β-Ga2O3/β-Al0.75In0.5Ga0.75O3 on β-In0.25Ga1.75O3(010)
functional: a dielectric-dependent hybrid with spin–orbit coupling
remark: this method failed a lab check: barrier for holes
valence band step from β-Al0.75In0.5Ga0.75O3 to β-Ga2O3: 0.0178 eV

CdS/InP0.375As0.625 interface, strained to InAs0.5625P0.4375 (110)
functional: HSE06 with spin–orbit coupling
valence band step from InP0.375As0.625 to CdS: -1.16 eV
calculated band gap Eg of CdS: 1.92 eV
calculated band gap Eg of InP0.375As0.625: 0.682 eV

Ge/Mg0.375Cd0.625S interface, strained to GaAs (110)
functional: HSE06 with spin–orbit coupling
valence band step from Mg0.375Cd0.625S to Ge: 2.26 eV
calculated band gap Eg of Ge: 0.711 eV
calculated band gap Eg of Mg0.375Cd0.625S: 2.81 eV

Ga0.8125Al0.1875N/Al0.75In0.25N interface, strained to Ga0.8125Al0.1875N (0001)
functional: HSE06 with spin–orbit coupling
remark: this method failed a lab check: barrier for holes
valence band step from Al0.75In0.25N to Ga0.8125Al0.1875N: 0.0969 eV

Zn0.4375Mg0.5625S0.5625Te0.4375/InP interface, strained to InP (110)
functional: HSE06 with spin–orbit coupling
valence band step from InP to Zn0.4375Mg0.5625S0.5625Te0.4375: -0.330 eV
calculated band gap Eg of Zn0.4375Mg0.5625S0.5625Te0.4375: 2.46 eV
calculated band gap Eg of InP: 1.38 eV

In0.25Al0.75P0.875Sb0.125/Ge on Ge(110)
functional: HSE06 with spin–orbit coupling
valence band step from Ge to In0.25Al0.75P0.875Sb0.125: -0.945 eV
calculated band gap Eg of In0.25Al0.75P0.875Sb0.125: 1.69 eV
calculated band gap Eg of Ge: 0.716 eV

Pb0.5Ba0.5ZrO3/LaSc0.75Al0.25O3 interface, strained to Ba0.5Pb0.5Hf0.5Ti0.5O3 (001)
functional: a dielectric-dependent hybrid with spin–orbit coupling
valence band step from LaSc0.75Al0.25O3 to Pb0.5Ba0.5ZrO3: 0.544 eV
calculated band gap Eg of Pb0.5Ba0.5ZrO3: 4.04 eV
calculated band gap Eg of LaSc0.75Al0.25O3: 6.22 eV

ZnO/Zn0.9375Mg0.0625O interface, strained to ZnO (0001)
functional: HSE06 with spin–orbit coupling
remark: this method failed a lab check: barrier for holes
valence band step from Zn0.9375Mg0.0625O to ZnO: 0.0384 eV

GaN/In0.125Al0.875N on GaN(0001)
functional: HSE06 with spin–orbit coupling
remark: this method failed a lab check: barrier for holes
valence band step from In0.125Al0.875N to GaN: 0.464 eV

KTa0.5Nb0.5O3/KNbO3 on SrTiO3(001)
functional: a dielectric-dependent hybrid with spin–orbit coupling
valence band step from KNbO3 to KTa0.5Nb0.5O3: -0.0914 eV
calculated band gap Eg of KTa0.5Nb0.5O3: 3.38 eV
calculated band gap Eg of KNbO3: 2.98 eV

GaN/In0.1875Al0.4375Ga0.375N on GaN(10−10)
functional: HSE06 with spin–orbit coupling
remark: this method failed a lab check: barrier for holes
valence band step from In0.1875Al0.4375Ga0.375N to GaN: 0.105 eV

Ge/ZnTe0.0625Se0.9375 interface, strained to Ge (110)
functional: HSE06 with spin–orbit coupling
valence band step from ZnTe0.0625Se0.9375 to Ge: 1.39 eV
calculated band gap Eg of Ge: 0.716 eV
calculated band gap Eg of ZnTe0.0625Se0.9375: 2.19 eV

LaGaO3/La0.5Y0.5Al0.75Lu0.25O3 interface, strained to La0.5Y0.5Al0.75Lu0.25O3 (001)
functional: a dielectric-dependent hybrid with spin–orbit coupling
valence band step from La0.5Y0.5Al0.75Lu0.25O3 to LaGaO3: -0.329 eV
calculated band gap Eg of LaGaO3: 6.04 eV
calculated band gap Eg of La0.5Y0.5Al0.75Lu0.25O3: 6.80 eV

BiScO3/Ba0.5Pb0.5Zr0.5Sn0.5O3 interface, strained to Ba0.5Pb0.5Zr0.5Sn0.5O3 (001)
functional: a dielectric-dependent hybrid with spin–orbit coupling
valence band step from Ba0.5Pb0.5Zr0.5Sn0.5O3 to BiScO3: 0.416 eV
calculated band gap Eg of BiScO3: 3.42 eV
calculated band gap Eg of Ba0.5Pb0.5Zr0.5Sn0.5O3: 4.59 eV

Ge/Ga0.3125Al0.6875As interface, strained to AlAs (110)
functional: HSE06 with spin–orbit coupling
valence band step from Ga0.3125Al0.6875As to Ge: 1.06 eV
calculated band gap Eg of Ge: 0.670 eV
calculated band gap Eg of Ga0.3125Al0.6875As: 1.97 eV

InP/Cd0.375Zn0.625Se interface, strained to InP (110)
functional: HSE06 with spin–orbit coupling
valence band step from Cd0.375Zn0.625Se to InP: 0.407 eV
calculated band gap Eg of InP: 1.38 eV
calculated band gap Eg of Cd0.375Zn0.625Se: 1.76 eV